Calculated properties

Crystal  Symmetry  Case  Theory  CBM effective mass [m_e]
HfZrGe<sub>2</sub>O<sub>8</sub>  C2/m, #12  uniaxially strained by +1.5% along [010], zero transverse strain  AM05  0.31